Computed values

Formula & Space group & System & Theory & Remark & Result \\
\hline
PtAl2 & Fm-3m & dissolved Au, rich limits set by the pure elements or spontaneous vacancies, ignoring other compounds & PBEsol on r²SCAN geometries & the same calculation in r2SCAN missed its lab check; this route is in doubt & equilibrium activation energy of diffusion by Al vacancies, from its most stable site (Pt-rich) 2.02 eV; equilibrium activation energy of diffusion by Al vacancies, from its most stable site (Al-rich) 6.05 eV \\
trigonal Ni$_{2}$Al$_{3}$ & P$\bar{3}$m1 & solute Ir atoms, rich limits from the elemental reference phases or the onset of spontaneous vacancy formation, neglecting secondary compound phases & DFT (r2SCAN) & this method missed its lab check; this route is in doubt & equilibrium activation energy of diffusion by Al vacancies, from its most stable site (Ni-rich) 4.15 eV; equilibrium activation energy of diffusion by Al vacancies, from its most stable site (Al-rich) 7.88 eV \\